Simulation summary

Compound, Theory, Remark, Electronic reaction energy [eV], Reaction free energy with each gas at 1 bar (200 °C) [eV], Reaction free energy with each gas at 1 bar (300 °C) [eV], Reaction free energy with each gas at 1 bar (400 °C) [eV]
reaction TiI4(g) + 5 SiH4(g) → TiSi2(s) + 3 SiH3I(g) + 11/2 H2(g) + 1/2 I2(g), optB88-vdW//rev-vdW-DF2, "this method missed its lab check, putting depositions too far uphill", 1.02, -0.68, -0.99, -1.33
tungsten film growth reaction WCl6(g) + 3 Al(CH3)3(g) → W(s) + 3 Al(CH3)Cl2(g) + 3 C2H6(g), optB88-vdW//rev-vdW-DF2, "this method missed its lab check, putting depositions too far uphill", -6.99, -7.71, -7.89, -8.07